Computed values

WTi3C4 (Amm2) | HSE06 (remark: without LO-TO splitting) | top zone-centre optical mode 784 cm^-1
MgZrAu2Si2 (P-6m2) | r2SCAN+D3(BJ)-ATM | formation energy from the elements -0.59 eV per atom
Ti6SnSb2 (P-62m) | HSE06 | density of states N(E) averaged over approximately EF ± 0.2 eV 0.335 states/eV per atom
Ba3Ti2SnO9 (P-3m1) | r2SCAN | lattice parameter a 5.712 Å | unit-cell edge length c 6.998 Å | ρ 6.471 g/cm3 | ⟨dNN⟩ 2.163 Å
Hf3TaO (Pm-3m), [110] axis strained uniaxially by +4.5% | PBEsol | density of states N(E) averaged over approximately EF ± 0.2 eV 0.611 states/eV per atom | strain energy 21.08 meV/atom | axial stress under uniaxial loading (tensile positive) 8.451 GPa
BaPd2Sn (C2/m) | HSE06 | cell volume per atom 26.0 Å³/atom
ZnFeSb (P4/nmm) | PBEsol | lowest ω_opt(Γ) (< 0 if imaginary) 109.1 cm^-1
ZrVSb (I4/mmm) | MS1 | cell volume per atom 19.3 Å³/atom